First-principles data

Task: estimate the r2SCAN+rVV10 result for Sr₃CrSbO₃ [No. 176].
Answer: enthalpy of formation -2.39 eV per atom

Task: estimate the r2SCAN+rVV10 result for LiTl2O2F3 [R-3m].
Answer: enthalpy of formation -1.65 eV per atom

Q: What does r²SCAN give for Cs₂Np₂F₁₁ [No. 8]?
A: The enthalpy of formation is -3.58 eV per atom.

Task: estimate the r²SCAN result for Fe₃NiAs₂ [No. 6].
Answer: enthalpy of formation -0.07 eV per atom

Q: What does GGA-PBE give for Rb₃Lu₂Br₉ [No. 164]?
A: The enthalpy of formation is -1.82 eV per atom.

Q: What does r²SCAN give for Ca₃Be₂Si₂B₁₂ [No. 139]?
A: The enthalpy of formation is -0.40 eV per atom.

Q: What does r2SCAN+U+rVV10 give for Cr₂OF₅ [No. 5]?
A: The enthalpy of formation is -2.74 eV per atom.

Task: estimate the r2SCAN+rVV10 result for CdI2-type cobalt dioxide.
Answer: enthalpy of formation -1.05 eV per atom